crystal, system, theory, remark, result
H on O's site in a stack of amorphous HfO2 and amorphous SiO2 between TiN(001) electrodes with 1.7 more O per nm², "2.1 Å from the electrode's outer plane at interface 1 (with the amorphous HfO2), at a site bonded to 2 Hf + 1 Ti, 8.6×10¹³ per cm²", r2SCAN, one site in one model, Bader electron transfer from the defect to the electrode 0.46; minimum bond length at the H atom (H–Hf bond) 1.99 Å; Bader partial charge of H -0.65 e
HF-mediated Si–Ge bond hydrolysis in SiH2(GeH3)–GeH3 (SiGe cluster model) in water, "direct mechanism with no adduct intermediate, 3 additional explicit waters, etchant concentration 1 mol/L", PBE0-D3(BJ)/SMD//B3LYP-D4, this method missed its lab check, "free energy of the pre-reaction complex with respect to the isolated reactants at 25 °C 25.3 kJ mol⁻¹; ΔG‡(TS1) from separated reactants for Si–O formation, Si–Ge cleavage and H transfer at 25 °C 122.5 kJ mol⁻¹; relative free energy of the post-cleavage intermediate carrying a new group on its center (25 °C, sum of isolated reactants set to zero) 117.6 kJ mol⁻¹; G(TS2, 4 H transfers) − G(separated reactants) at 25 °C 112.6 kJ mol⁻¹; Gibbs free energy of the product complex relative to the separated reactants at 25 °C -7.5 kJ mol⁻¹"